Computed values

Calculations on SrGe3S4 in Pm with r2SCAN yield an ion-clamped dielectric constant (r²SCAN) of 10.12. Calculations on BaGa2Se4 in Cccm with r2SCAN yield an ion-clamped dielectric constant (r²SCAN) of 5.50.